DFT results

Compound	Symmetry	Case	Theory	Result
half-Heusler TiPtGe	-	-1.5% biaxial strain parallel to (110)	evGW0@r2SCAN	theoretical min. direct gap 2.339 eV
MnPtNi4	Cmmm	+1.5% axial strain in the [100] direction	GGA-PBEsol	mean atomic volume 11.6 Å^3/atom
AgCuMgSiSe4	I-4	-	GGA-PBEsol	theoretical bandgap 0.66 eV
RuNiGaSi	Pmmm	in the unit cell of RuNiGaAl	r²SCAN	net magnetic moment μ 0.00 μB per atom